Computed values

Crystal; Space group; Case; Theory; Remark; Result
CaPtGa6; P4/mmm; -; OFR2; -; mean density of states in a window of roughly ±0.4 eV centred on EF 0.287 states/eV per atom
ScAg2In4; P4/mmm, tetragonal; In-site Zn (ZnIn), 1 in 16; r2SCAN; -; "a-axis lattice constant 4.653 Å; c-axis lattice parameter 7.045 Å; mean distance between the dopant and its 11 nearest neighbours 3.039 Å; volume change per atom -1.245 %"
Pb4CdSTe4; C2/m; neutral Te-on-Pb antisite (next to 3 S and 3 Te), 30-atom cell, from the pure elements; MACE-MPA-0 (machine-learned potential); -; E_form 1.65 eV
Ge2Mg2Se3Te; Cm; -; HSE06; -; ΔEf -0.68 eV per atom
LaSAt; R-3m, rhombohedral; S-site Cl (ClS), 1 in 8; LDA; doubtful: the moment doesn't fit the electron count, so bands are partly filled on this k-mesh; "calculated max. energy gap near EF 2.160 eV; calculated energy separation between the highest filled and lowest empty states 0.000 eV"
Ni2Zr2Ge3; P21/m, monoclinic; Ni-site Au (AuNi), 1 in 8; r2SCAN; -; mean density of states in a window of roughly ±0.4 eV centred on EF 0.445 states/eV per atom
Zn3Al2Si3N8; Pm, monoclinic; N-site C (CN) (site 6 of 8), 1 in 16; r2SCAN; -; "a-axis lattice constant 5.409 Å; lattice constant b 3.103 Å; c-axis lattice parameter 10.14 Å; mean distance between the dopant and its 3 nearest neighbours 1.873 Å; volume change per atom 0.154 %"
Cs2LuAgCl6; Fm-3m, cubic; neutral Cs-on-Ag antisite (CsAg), 40-atom cell, from the pure elements; MS0; doubtful: it includes the strain energy of another functional's geometry; E_form -1.83 eV